Computed values

Mo native oxide, modeled as a-MoO$_3$ with 4.1 OH/nm², reaction O-H* + Ru(EtCp)2 → O-Ru(EtCp)* + EtCpH (Ru(EtCp)2 = bis(ethylcyclopentadienyl)ruthenium) at a full inhibitor layer of pyridine (bound by pyridine → C5H4N* + H*; 2.0 per nm²), less one molecule per cell,, surface cell area 1.46 nm² by r²SCAN+rVV10 (remark: not checked against measurements; a structure isn't fully relaxed; from a constrained structure, not a true saddle; one patch of a glass that a learned potential made) => transition-state energy (relative to the separated reactants) 0.09 eV, activation barrier (from the adsorbed state) 1.07 eV, shift of the transition-state energy by the inhibitor (inhibited less uninhibited surface, each at its best site) 0.22 eV
Co native oxide surface model: wurtzite CoO(0001), 5.7 OH/nm², all bridging, reaction Ru(tmm)(CO)3 → C7H5O3Ru* + H* (by C-H scission, and then H2O leaves to the gas; Ru(tmm)(CO)3 = tricarbonyl(trimethylenemethane)ruthenium) at a full inhibitor layer of (dimethylamino)trimethylsilane (bound by SiMe3(NMe2) + H* → SiC3H9* + C2H7N; 2.8 per nm²), surface cell area 1.40 nm² by r²SCAN+rVV10 (remark: not checked against measurements; an unconfirmed saddle) => transition-state energy (relative to the separated reactants) 2.57 eV, activation barrier (from the adsorbed state) 2.95 eV, shift of the transition-state energy by the inhibitor (inhibited less uninhibited surface, each at its best site) 2.34 eV
amorphous HfO$_2$ surface bearing 6.7 OH groups per nm², reaction [C3H7O]* + Hf(NMe2)4 → NMe2* + [C3H7O]Hf(NMe2)3 (Hf(NMe2)4 = tetrakis(dimethylamido)hafnium) at a full inhibitor layer of isopropanol (bound by iPrOH + OH* → C3H7O* + H2O; 5.0 per nm²), less one molecule per cell,, surface cell area 1.19 nm² by rev-vdW-DF2//r²SCAN+rVV10 (remark: not checked against measurements; an unconfirmed saddle; one patch of a glass that a learned potential made) => transition-state energy (relative to the separated reactants) 2.37 eV, activation barrier (from the adsorbed state) 2.99 eV
pristine W(110), reaction [C4H9S]* + Al(iBu)3 → iBu* + [C4H9S]Al(iBu)2 (Al(iBu)3 = triisobutylaluminium) at a full inhibitor layer of butanethiol (bound by BuSH → C4H9S* + ½ H2; 6.1 per nm²), less one molecule per cell,, surface cell area 1.48 nm² by rev-vdW-DF2//r²SCAN+rVV10 (remark: not checked against measurements; from a constrained structure, not a true saddle; the reference layer relaxed to a lower form) => transition-state energy (relative to the separated reactants) 4.10 eV, activation barrier (from the adsorbed state) 4.75 eV
molybdenum (110) surface with an ordered (2×1) oxygen adlayer in three-fold hollows at half-monolayer coverage, reaction Hf(NMe2)4 → C8H23HfN4* + H* (by C-H scission, on the surface's metal atoms; Hf(NMe2)4 = tetrakis(dimethylamido)hafnium) at a full inhibitor layer of butanethiol (bound by BuSH → C4H9S* + ½ H2; 5.0 per nm²), less one molecule per cell,, surface cell area 1.82 nm² by r²SCAN+rVV10 (remark: not checked against measurements; an unconfirmed saddle; the inhibitors move aside, over an unknown barrier; the reference layer relaxed to a lower form) => transition-state energy (relative to the separated reactants) 0.74 eV, activation barrier (from the adsorbed state) 1.46 eV, shift of the transition-state energy by the inhibitor (inhibited less uninhibited surface, each at its best site) 3.29 eV
amorphous SiO$_2$ surface bearing 4.1 OH groups per nm², reaction O-H* + MoO2Cl2 → O-MoO2Cl* + HCl at a full inhibitor layer of (dimethylamino)dimethyl(octyl)silane (bound by SiMe2(nOct)(NMe2) + H* → SiC10H23* + C2H7N; 2.8 per nm²), less one molecule per cell,, surface cell area 1.45 nm² by optB88-vdW//r²SCAN+rVV10 (remark: not checked against measurements; one patch of a glass that a learned potential made; the reference layer relaxed to a lower form; the slab has a lower form) => transition-state energy (relative to the separated reactants) 0.24 eV, activation barrier (from the adsorbed state) 0.97 eV, reaction energy (from the separated reactants to the adsorbed products) 0.12 eV, reaction energy (from the separated reactants to the separated products) 0.13 eV
pristine Ru(0001), reaction [C4H9Si]H* + Hf(NMe2)4 → [C4H9Si]Hf(NMe2)3* + HNMe2 (Hf(NMe2)4 = tetrakis(dimethylamido)hafnium) at a full inhibitor layer of butylsilane (bound by SiH3(nBu) → SiC4H10* + H2; 6.3 per nm²), surface cell area 1.57 nm² by r²SCAN+rVV10 (remark: not checked against measurements; from a constrained structure, not a true saddle; the reference layer relaxed to a lower form) => transition-state energy (relative to the separated reactants) 10.69 eV, activation barrier (from the adsorbed state) 11.36 eV
bare Cu(110), reaction MoCl5 → MoCl4* + Cl* at a full inhibitor layer of butanethiol (bound by BuSH → C4H9S* + ½ H2; 5.6 per nm²), less one molecule per cell,, 1.08 nm² cell by r²SCAN+rVV10 (remark: not checked against measurements; the inhibitors move aside, over an unknown barrier; the top may be a constrained point on the way into the layer) => transition-state energy (relative to the separated reactants) -1.46 eV, shift of the transition-state energy by the inhibitor (inhibited less uninhibited surface, each at its best site) 3.46 eV
pristine (100) surface of TiN, reaction [C8H17S]* + Ru(tmm)(CO)3 → [C8H17S]Ru(tmm)(CO)2* + CO (Ru(tmm)(CO)3 = tricarbonyl(trimethylenemethane)ruthenium) at a full inhibitor layer of 1-octanethiol (bound by OctSH → C8H17S* + ½ H2; 5.6 per nm²), surface cell area 1.78 nm² by optB88-vdW//r²SCAN+rVV10 (remark: not checked against measurements; a structure isn't fully relaxed; from a constrained structure, not a true saddle) => transition-state energy (relative to the separated reactants) 11.53 eV, activation barrier (from the adsorbed state) 11.95 eV
amorphous InGaZnO$_4$ surface bearing 6.9 OH groups per nm², reaction HfCl4 → HfCl3* + Cl* at a full inhibitor layer of butanethiol (bound by BuSH + OH* → C4H9S* + H2O; 5.2 per nm²), surface cell area 1.16 nm² by optB88-vdW//r²SCAN+rVV10 (remark: not checked against measurements; a surface atom is drawn up, over an unknown barrier; one patch of a glass that a learned potential made; the slab has a lower form; the top may be a constrained point on the way into the layer) => transition-state energy (relative to the separated reactants) 0.55 eV, shift of the transition-state energy by the inhibitor (inhibited less uninhibited surface, each at its best site) 2.25 eV
amorphous Al2O3 with 7.2 OH per nm², reaction O-H* + RuO4 → O-RuO3(OH)*, 1.11 nm² cell by r²SCAN+rVV10 (remark: this method missed its lab check on barriers; one patch of a glass that a learned potential made; the slab has a lower form) => transition-state energy (relative to the separated reactants) 0.65 eV
amorphous WO3 with 4.1 OH per nm² (a model of tungsten's native oxide), reaction [C2H3O2]* + MoCl5 → Cl* + [C2H3O2]MoCl4 at a full inhibitor layer of acetic acid (bound by AcOH + OH* → C2H3O2* + H2O; 3.4 per nm²), 1.46 nm² cell by optB88-vdW//r²SCAN+rVV10 (remark: not checked against measurements; from a constrained structure, not a true saddle; one patch of a glass that a learned potential made) => transition-state energy (relative to the separated reactants) 0.60 eV, activation barrier (from the adsorbed state) 1.83 eV
hydroxylated wurtzite ZnO(0001) (5.6 bridging OH/nm²), reaction MoO2Cl2 → MoO2Cl* + Cl* at a full inhibitor layer of (dimethylamino)trimethylsilane (bound by SiMe3(NMe2) + H* → SiC3H9* + C2H7N; 2.8 per nm²), surface cell area 1.44 nm² by r²SCAN+rVV10 (remark: not checked against measurements; the polar slab has an unscreened field; the top may be a constrained point on the way into the layer) => transition-state energy (relative to the separated reactants) 0.20 eV, shift of the transition-state energy by the inhibitor (inhibited less uninhibited surface, each at its best site) 3.62 eV
distorted cubic TaN(100), bare, reaction [C5H14NSi]* + Hf(NMe2)4 → NMe2* + [C5H14NSi]Hf(NMe2)3* (Hf(NMe2)4 = tetrakis(dimethylamido)hafnium) at a full inhibitor layer of (dimethylamino)trimethylsilane (bound by SiMe3(NMe2) → SiC5H14N* + ½ H2; 1.9 per nm²), surface cell area 1.54 nm² by r²SCAN+rVV10 (remark: not checked against measurements; from a constrained structure, not a true saddle; its electronic state is in doubt; the ideal slab's distortion is peculiar to this cell; the true top may be higher) => transition-state energy (relative to the separated reactants) 1.68 eV, activation barrier (from the adsorbed state) 2.66 eV
clean NiSi(010) facet (space group No. 62 in the Pnma setting, shortest lattice vector b), reaction [C4H9S]* + Ru(EtCp)2 → EtCp* + [C4H9S]Ru(EtCp) (Ru(EtCp)2 = bis(ethylcyclopentadienyl)ruthenium) at a full inhibitor layer of butanethiol (bound by BuSH → C4H9S* + H*; 4.4 per nm²), surface cell area 1.13 nm² by optB88-vdW//r²SCAN+rVV10 (remark: not checked against measurements; from a constrained structure, not a true saddle; the slab has a lower form) => transition-state energy (relative to the separated reactants) 4.29 eV, activation barrier (from the adsorbed state) 5.34 eV
hydroxylated monoclinic ZrO2(-111), with 4.5 bridging OH per nm², carrying the product of O-H* + Ru(EtCp)(NC4H4) → O-Ru(EtCp)* + pyrrole, reaction Ru(EtCp)* + H2 → RuH(EtCp)* + H* (with that H on an atom that held the fragment), 1.33 nm² cell by optB88-vdW//r²SCAN+rVV10 (remark: not checked against measurements; a barrierless path may exist; the precursor's own reaction is doubtful) => transition-state energy (relative to the separated reactants) 0.55 eV